Computed values

Task: estimate the r2SCAN meta-GGA result for monoclinic RhPt intermetallic [C2/m, No. 12].
Answer: unscreened plasma energy of free electrons 7.79 eV, least unscreened plasma energy over polarisations 6.89 eV, plasmonic quality −ε1/ε2 at 633 nm 1.2, sunlight absorbed by an opaque piece 17 %, daylight through a 10 nm film 13 % and width of hyperbolic range 0.00 eV

Q: What does r2SCAN meta-GGA give for Sc7C5 [C2/m]?
A: The unscreened plasma energy of free electrons is 1.80 eV, the least unscreened plasma energy over polarisations is 1.36 eV, the lowest plasmon is 10.85 eV, the sunlight absorbed by an opaque piece is 61 %, the daylight through a 10 nm film is 33 % and the width of hyperbolic range is 0.00 eV.

Q: What does r2SCAN meta-GGA give for hexagonal Ni6Si2B [P-62m, No. 189]?
A: The unscreened plasma energy of free electrons is 4.23 eV, the least unscreened plasma energy over polarisations is 3.66 eV, the sunlight absorbed by an opaque piece is 46 %, the daylight through a 10 nm film is 23 % and the mean interband ε2 from 800 to 2500 nm is 24.

Task: estimate the r2SCAN meta-GGA result for PdPtAu2 [R3m].
Answer: unscreened plasma energy of free electrons 6.22 eV, least unscreened plasma energy over polarisations 5.37 eV, lowest plasmon 22.37 eV, plasmonic quality −ε1/ε2 at 633 nm 0.53, sunlight absorbed by an opaque piece 31 % and daylight through a 10 nm film 24 %

Task: estimate the r2SCAN meta-GGA result for monoclinic Li5Mg7 intermetallic [C2/m, No. 12].
Answer: unscreened plasma energy of free electrons 5.78 eV, least unscreened plasma energy over polarisations 5.53 eV, lowest plasmon 10.17 eV, plasmonic quality −ε1/ε2 at 633 nm 0.97, sunlight absorbed by an opaque piece 23 % and daylight through a 10 nm film 21 %

Q: What does r2SCAN meta-GGA give for tetragonal Sr2CaAg4Zn3 intermetallic [P-4m2, No. 115]?
A: The unscreened plasma energy of free electrons is 4.16 eV, the least unscreened plasma energy over polarisations is 3.47 eV, the lowest plasmon is 8.97 eV, the plasmonic quality −ε1/ε2 at 633 nm is 1.4, the sunlight absorbed by an opaque piece is 24 % and the daylight through a 10 nm film is 37 %.

Q: What does r2SCAN meta-GGA give for MgAu2Bi [P4/mmm]?
A: The unscreened plasma energy of free electrons is 6.73 eV, the least unscreened plasma energy over polarisations is 6.46 eV, the lowest plasmon is 10.62 eV, the plasmonic quality −ε1/ε2 at 633 nm is 0.40, the sunlight absorbed by an opaque piece is 32 % and the daylight through a 10 nm film is 16 %.

Task: estimate the r2SCAN+rVV10 result for rhombohedral Pt3Au3Te8 (platinum gold telluride) [R-3m, No. 166].
Answer: unscreened plasma energy of free electrons 2.67 eV, least unscreened plasma energy over polarisations 2.61 eV, lowest plasmon 16.89 eV, sunlight absorbed by an opaque piece 49 %, daylight through a 10 nm film 30 % and width of hyperbolic range 0.00 eV

Q: What does r2SCAN meta-GGA give for hexagonal La2RhSi3 (lanthanum rhodium silicide) [P6/mmm, No. 191]?
A: The unscreened plasma energy of free electrons is 2.67 eV, the least unscreened plasma energy over polarisations is 2.61 eV, the lowest plasmon is 13.85 eV, the sunlight absorbed by an opaque piece is 50 %, the daylight through a 10 nm film is 27 % and the width of hyperbolic range is 0.00 eV.

Task: estimate the r2SCAN meta-GGA result for NbPd4In [C2/m].
Answer: unscreened plasma energy of free electrons 4.47 eV, least unscreened plasma energy over polarisations 3.59 eV, sunlight absorbed by an opaque piece 40 %, daylight through a 10 nm film 18 %, width of hyperbolic range 0.00 eV and mean interband ε2 from 800 to 2500 nm 36

Q: What does r2SCAN meta-GGA give for SrScSi4 [Pbam]?
A: The unscreened plasma energy of free electrons is 2.95 eV, the least unscreened plasma energy over polarisations is 2.28 eV, the lowest plasmon is 14.85 eV, the plasmonic quality −ε1/ε2 at 633 nm is 0.33, the sunlight absorbed by an opaque piece is 39 % and the daylight through a 10 nm film is 31 %.

Q: What does r2SCAN+rVV10 give for monoclinic Sc2HfTe4 (scandium hafnium telluride) [C2/m, No. 12]?
A: The unscreened plasma energy of free electrons is 1.52 eV, the least unscreened plasma energy over polarisations is 1.44 eV, the lowest plasmon is 16.96 eV, the sunlight absorbed by an opaque piece is 63 %, the daylight through a 10 nm film is 47 % and the width of hyperbolic range is 0.00 eV.

Task: estimate the r2SCAN meta-GGA result for cubic ZrPdAgAl intermetallic [F-43m, No. 216].
Answer: unscreened plasma energy of free electrons 3.88 eV, lowest plasmon 13.45 eV, interband onset 0.37 eV, sunlight absorbed by an opaque piece 49 %, daylight through a 10 nm film 33 % and mean interband ε2 from 800 to 2500 nm 28

Q: What does r2SCAN meta-GGA give for tetragonal Ti2AuGa2 intermetallic [P4/mbm, No. 127]?
A: The unscreened plasma energy of free electrons is 2.28 eV, the least unscreened plasma energy over polarisations is 1.72 eV, the lowest plasmon is 14.62 eV, the sunlight absorbed by an opaque piece is 48 %, the daylight through a 10 nm film is 21 % and the width of hyperbolic range is 0.00 eV.

Q: What does r2SCAN meta-GGA give for tetragonal ScRu2Al intermetallic [P4/mmm, No. 123]?
A: The unscreened plasma energy of free electrons is 6.16 eV, the least unscreened plasma energy over polarisations is 6.00 eV, the lowest plasmon is 16.67 eV, the plasmonic quality −ε1/ε2 at 633 nm is 0.31, the sunlight absorbed by an opaque piece is 41 % and the daylight through a 10 nm film is 52 %.

Task: estimate the r2SCAN meta-GGA result for orthorhombic LuOsB2 (lutetium osmium boride) [Pnma, No. 62].
Answer: unscreened plasma energy of free electrons 2.02 eV, least unscreened plasma energy over polarisations 1.86 eV, lowest plasmon 21.32 eV, sunlight absorbed by an opaque piece 52 %, daylight through a 10 nm film 24 % and width of hyperbolic range 0.00 eV